Simulation summary

* nitrogen substituting for oxygen in amorphous Ga2O3, at an O site with original Ga–O bond lengths of 1.83, 1.90 and 1.93 Å: DD-PBE0 (remark: a learned potential made the glass; not checked against measurements, and a related check on crystals missed; a single hole may be bound too weakly; one site in one model) effective correlation energy U 0.40 eV
* O2_i molecule in a-In-Ga-Zn-O at an In:Ga:Zn atomic ratio of 2:3:1, next to a cavity, relaxed structure at charge 0: triplet O2 bound to In through one O at 2.53 Å, second O not metal-bound: HSE06 hybrid DFT (remark: a learned potential made the glass; not checked against measurements, and a related check on crystals missed; one site in one model) effective correlation energy U 0.31 eV
* self-trapped holes (a peroxide at charge +2) in amorphous InGaZnO4 of low density (5.53 g/cm³), on atoms within a few Å of an O site at the top of the valence band, originally bonded to Ga at 2.00 Å, Zn at 2.06 Å, In at 2.08 Å, In at 2.16 Å: DD-PBE0 (remark: a learned potential made the glass; not checked against measurements, and a related check on crystals missed; a single hole may be bound too weakly; one site in one model; includes a lasting rearrangement of the glass; a lower form of another sort isn't counted) effective correlation energy U -0.15 eV
* oxygen monovacancy in the near-interface region of nitrogen-incorporated SiO2 on the 4H-SiC polar faces, in amorphous SiO2, 3.0 Å from interface 1 (nitrided SiO2 on Si-face 4H-SiC(0001)), site bonded to 2 Si: HISS (remark: one site in one model; a lower state of another sort isn't counted; the same calculation in HSE06 missed its lab check) U_eff (q = +1) -0.65 eV
* interstitial H near the interface of amorphous ZrO2 on amorphous SiO2, 1.3 Å into the amorphous SiO2 from interface 1, bonded to 1 O at charge +1, bonded to 1 Si at charge -1: r2SCAN meta-GGA (remark: one site in one model; the H stays a proton, with its electrons on the stack's own atoms; its depth differs with its charge; the same calculation in HSE06 missed its lab check) U_eff (q = 0) -2.99 eV
* N_O defect in a-In-Ga-Zn-O with a cation ratio of In:Ga:Zn = 3:2:1, nearest neighbors of the original O atom: Ga (1.89 Å), Zn (1.94 Å), In (2.18 Å), In (2.49 Å): HSE06 hybrid DFT (remark: a learned potential made the glass; not checked against measurements, and a related check on crystals missed; a single hole may be bound too weakly; one site in one model) effective correlation energy U 0.00 eV
* Ga on As's site near the interface of pseudomorphic Al0.25Ga0.75As on GaAs(001), 4.9 angstroms inside the Al0.25Ga0.75As from interface 1, at a site with 1 Al and 3 Ga bonds: HISS (remark: one site in one model; the same calculation in HSE06 missed its lab check) U_eff (q = 0) 0.51 eV, U_eff (q = -1) 0.35 eV
* a Si vacancy near the interface of SiO2 on Si(110), 6.7 Å into the Si from interface 1, at a site bonded to 4 Si: r2SCAN meta-GGA (remark: one site in one model; a nearby site is lower; a lower state of another sort isn't counted; the same calculation in HSE06 missed its lab check) U_eff (q = +1) 0.40 eV, U_eff (q = -1) 0.19 eV, U_eff (q = -2) 0.73 eV